DFT results

Compound	Space group	System	Method	Depth of the HSE06 conduction band edge below the vacuum level at the most stable surface [eV]
Sn₄(CO₃)I₆·H₂O	P2₁/m	(110) surface plane	HSE06, with the vacuum from r2SCAN+rVV10	3.22